DFT results

| formula | case | method | remark | lower limit of log10 of the uptake rate on Cl-terminated SiGe over that on Al2O3 (400 °C) | lower limit of log10 of the uptake rate on Cl-terminated SiGe over that on Al2O3 (500 °C) | lower limit of log10 of the uptake rate on Cl-terminated SiGe over that on Al2O3 (600 °C) | upper limit of log10 of the uptake rate on Cl-terminated SiGe over that on Al2O3 (400 °C) | upper limit of log10 of the uptake rate on Cl-terminated SiGe over that on Al2O3 (500 °C) | upper limit of log10 of the uptake rate on Cl-terminated SiGe over that on Al2O3 (600 °C) |
|---|---|---|---|---|---|---|---|---|---|
| Si0.5Ge0.5(100)-(2×1), with one Cl on each dimer atom versus amorphous Al2O3 with 7.2 OH per nm² | initial uptake of SiH2Cl2 with no inhibitor, precursor at 10 Pa | transition-state theory on r²SCAN+rVV10 (no better than guessing on published processes) | this method missed its lab check on sticking probabilities; first steps on ideal surfaces, not a film's selectivity; one patch of a glass that a learned potential made; the limits are for a further step that takes 1 s or no time; the slab has a lower form; this approach missed its lab check on selectivity; uptake on Al2O3 may be too high; uptake on Cl-terminated SiGe may be too low | -27.0 | -25.6 | -24.3 | -13.1 | -11.7 | -10.6 |